Computed values

| formula | method | remark | energy of substitutional W relative to the lowest-energy W configuration there [eV] | substitutional tungsten–iridium vacancy pair energy relative to the most stable tungsten state there [eV] |
|---|---|---|---|---|
| W diffusion along the Σ3 (111)[1-10] symmetric tilt grain boundary in fcc Ir | DFT (PBEsol) | the same calculation in r2SCAN missed its lab check | 0.00 | 1.41 |